{"compound": "W occupying an interfacial Ti site in the coherent C54 TiSi2(001)/O-terminated α-quartz SiO2(0001) heterostructure", "system": "solute coverage of one atom per 0.59 nm², surface unit cells matched 1:1, relative rotation 0.1°, -2.9% and -3.4% strain on SiO2, a < b < c setting", "method": "r²SCAN", "remark": "not checked against measurements; an idealized interface, with no sites tried inside the SiO2", "E_seg at the most stable segregation site, relative to a substitutional site in bulk TiSi2 (negative if bound) [eV]": 0.19}
{"compound": "AlN(0001) with 3/4 ML of F (1 ML = one per top-layer Al atom)", "system": "surface Al atom (bonded to 3 N, and to Br of the adsorbate; 1.7 Å below the adsorbate-free surface's top heavy atom) beside reacted HBr (split into Br (on Al) and H (on F)), 1.00 nm⁻² coverage", "method": "r²SCAN ΔSCF on r²SCAN+rVV10 geometries", "remark": "its lab check passed, but had no case like this; the slab has an unscreened polarization field; other products may be lower", "core-hole screening contribution to the Al 2p3/2 BE shift relative to the substrate signal [eV]": 0.06}
{"compound": "cubic Y2O3", "space_group": "Ia-3", "system": "Zr on Y's site next to a vacancy of O, charge 0, spin 1/2, on the Y site with 6 O at a mean 2.28 Å, about C1 symmetry", "method": "PBEsol on HSE06 geometries", "integrated spin density summed over all O sites [electrons]": 0.33, "integrated spin density summed over all Y sites [electrons]": 0.50, "integrated spin density summed over all Zr sites [electrons]": 0.17}
{"compound": "Mo(CH2CHCH2)Cp(CO)2 adsorbed on Mo(321) precovered with 1.8 CH2CHCH2 per nm²", "system": "1.67 nm² surface supercell", "method": "rev-vdW-DF2", "remark": "the layer rearranges into a higher form than its reference, and a lower one may exist; an adsorbate's ring lies on the surface, and has nearly left its metal; the search may have missed a lower arrangement of the layer", "shortest bond from adsorbate Mo to surface Mo [Å]": 2.58, "d_min(C–Mo), adsorbate C to surface Mo [Å]": 2.09, "d_min(H–Mo), adsorbate H to surface Mo [Å]": 1.89, "d_min(O–Mo), adsorbate O to surface Mo [Å]": 2.12, "maximum C–H bond distance in the adsorbate [Å]": 1.27, "maximum Mo–C bond distance in the adsorbate [Å]": 2.53}
{"compound": "precursor complex in the gas-phase ligand metathesis of GaHF2 with AlH3 giving GaH2F and AlH2F", "system": "spin-zero state", "method": "ωB97X-D3(BJ)", "r_Al–F (bond formed during the reaction) [Å]": 3.74, "Mayer bond order of the new Al–F bond made by the reaction": 0.00}
{"compound": "reaction AlH3(N(CH3)3)* → AlH3* + N(CH3)3* on Rh(111) precovered with 1.9 acac per nm²", "system": "1.57 nm² cell, acac: acetylacetonate", "method": "RPBE//rev-vdW-DF2", "remark": "the barrier may be too high, as the path starts above the reactants' lowest state; only an estimate, as no saddle converged", "apparent activation barrier, referenced to the gas-phase reactant [eV]": 0.38}
{"compound": "gaseous ClNO", "system": "name: nitrosyl chloride", "method": "binary-encounter-Bethe (BEB) theory on Hartree-Fock orbitals with an ωB97M-V threshold", "remark": "this method missed its lab check", "total electron-impact ionization cross section at the peak [Å²]": 5.88}
{"compound": "non-crystalline In-Zn oxide of metal composition In:Zn = 2:1", "system": "O atom (bonded to 3 In and 1 Zn at 2.10 to 2.27 Å), pristine structure from quench run 5", "method": "LAK on r²SCAN geometries", "remark": "such values missed their lab check; a learned potential made the glass", "C_Q(¹⁷O) [MHz]": 2.48}
{"compound": "amorphous Si3N4 functionalized with NH2 (4.3/nm²) and NH (4.3/nm²)", "system": "etch step (*N)Si(OH)3 + H2O(g) → *NH + Si(OH)4(g) (H2O breaking the last Si-N back bond, with a neighbouring group of the surface as the proton's relay; once the site has reacted with 2 H2O), four-coordinate Si site, Si-O = 1.63/1.64/1.64 Å and Si-N = 1.71 Å in the initial state, 1.71 Å bond dissociates, 1.16 nm² periodic cell", "method": "r²SCAN+rVV10", "remark": "its edge-sharing tetrahedra may be unusually reactive; one patch of a glass that a learned potential made; one site of one small amorphous model; the surface is metastable, as it has a lower form", "slab HOMO energy vs. vacuum after reaction, with any gas-phase product removed [eV]": -4.41, "lowest unoccupied eigenvalue of the reacted slab, referenced to the vacuum level, with no gas-phase products present [eV]": -0.75, "outward surface dipole change per cell from before to after the step, with any gas-phase product removed [e Å]": 0.41}
{"compound": "reaction SiH3CH3* → CH3* + SiH3* on Co/Si-terminated CoSi(100) precovered with 1.9 (EtCp) per nm²", "system": "1.56 nm² surface supercell", "method": "rev-vdW-DF2", "remark": "not checked against measurements; it may split as it lands", "reaction energy relative to isolated adsorbed species, without coadsorbate interactions [eV]": -0.17}
{"compound": "N1 Nb1", "space_group": "P-6m2, #187", "system": "Os_N", "method": "r²SCAN", "Bader charge on Os [e]": -1.08, "Os magnetic moment [μB]": 0, "trace of the relaxation volume tensor [Å3]": 17.7, "shortest osmium-niobium distance [Å]": 2.32, "shortest osmium-nitrogen distance [Å]": 2.60}
{"compound": "AlSb (F-43m) with a substitutional zinc concentration of 1.1×10²¹ cm⁻³ (6.25% of the aluminum sublattice)", "system": "non-SOC calculation, ordered array of charge-neutral dopants, undoped r2SCAN+rVV10 cell parameters", "method": "TASK on r²SCAN geometries", "remark": "the same calculation in HSE06 missed its lab check", "calculated ΔE_g on doping (host-like band edges) [eV]": -0.059}
{"compound": "ordered Hf0.5Zr0.5O2", "space_group": "Pc, #7", "system": "(La_Zr–Vac_O) defect complex, 1Hf+2Zr-coordinated O site (mean 2.11 Å), net spin polarization 1 μB in the -2 charge state and 0 μB in the -3 charge state", "method": "HISS", "remark": "one charge is never the lowest (negative U); such values missed their lab check", "Franck–Condon energy E_FC in final charge state -2, from the ground-state geometry of initial charge state -3 [eV]": 0.86, "mean number of phonons emitted (Huang–Rhys factor) on relaxing in charge state -2 from the charge -3 geometry": 26, "effective vibrational quantum ħΩ at charge -2 along the generalized coordinate Q between charge states -2 and -3 [meV]": 26, "Franck–Condon energy E_FC in final charge state -3, from the ground-state geometry of initial charge state -2 [eV]": 0.79, "mean number of phonons emitted (Huang–Rhys factor) on relaxing in charge state -3 from the charge -2 geometry": 23, "effective vibrational quantum ħΩ at charge -3 along the generalized coordinate Q between charge states -2 and -3 [meV]": 26}
{"compound": "sphalerite-structure BeO:Mg (16.7 at.% of cations)", "system": "fully relaxed, single Be40Mg8O48 SQS", "method": "r²SCAN", "remark": "not checked against measurements", "lattice constant a [Å]": 3.927}
{"compound": "diffusion of the Al self-interstitial along the coincidence interface of RuAl(110) with Si-terminated 3C-SiC(111)", "system": "matched at 13:20 surface cells, rotated by 16.1°, SiC strained by 0.8% and -1.3%", "method": "r²SCAN", "remark": "this method missed its lab check; an idealized interface; the defect's lowest form includes an antisite, and might come apart; a path might leave an antisite behind", "ΔE_m ([001]) [eV]": 2.64, "ΔE_m ([1-10]) [eV]": 2.64, "excess migration barrier over bulk for the easiest direction [eV]": 2.11, "migration barrier in the easiest direction minus the bulk's, plus the segregation energy [eV]": -1.09}
{"compound": "Ni(EtCp)2 adsorbed on Ni/Si-terminated NiSi(111) precovered with 2.6 N(CH3)2 per nm²", "system": "1.54 nm² surface supercell", "method": "rev-vdW-DF2", "remark": "this method missed its lab check on clean surfaces", "chemisorption or physisorption energy (negative if bound) [eV]": -1.61, "change in adsorption energy relative to the clean surface (positive = weaker binding) [eV]": 0.54}